Computed values

[transition-state theory on HSE06-D3(BJ)//r2SCAN+rVV10] amorphous TiO2 surface with an OH density of 4.1 nm⁻², bis(ethylcyclopentadienyl)ruthenium adsorbed on a full inhibitor layer of trimethoxy(propyl)silane (bound by Si(nPr)(OMe)3 + H* → SiC5H13O2* + CH4O; 2.0 per nm²), less one molecule per cell,, 1.46 nm² periodic slab model (remark: not checked against measurements; one patch of a glass that a learned potential made; with estimated vibrations): Arrhenius activation energy E_a,des for desorption of the intact molecule, T = 250 °C = 0.98 eV, log10 of the first-order rate constant for molecular desorption in s⁻¹ at 150 °C = 6.5, log10 of the first-order rate constant for molecular desorption in s⁻¹ at 250 °C = 8.8, log10 of the first-order rate constant for molecular desorption in s⁻¹ at 350 °C = 10.3
[r2SCAN + one-dimensional multiphonon theory with HSE06 coupling] C (Fd-3m, no. 227), Be_C, μ_tot(q = -1) = 1 μB, μ_tot(q = -2) = 0 μB (remark: the carrier changes its orbital on the way; from an extrapolated curve; other routes probably dominate; such values missed their lab check badly, and real capture can be far faster): direct NMP hole capture cross section, 300 K, charge state -2 = 3e-19 cm²